[PBEsol] BaCaZn [No. 123]: basal-plane resistivity scaling figure of merit (ρ_0λ) = 15.11 10⁻¹⁶ Ω m², bulk resistivity × MFP, c direction = 23.48 10⁻¹⁶ Ω m², Poisson's ratio (Voigt–Reuss–Hill average) = 0.228, aggregate compressional wave velocity V_P = 3.142 km s⁻¹, polycrystalline transverse sound velocity = 1.865 km s⁻¹, θ_D from elastic constants = 189.1 K
[HISS] Rb₅AuI₄ [No. 139], +1% (001) biaxial strain: calculated band-gap energy = 3.55 eV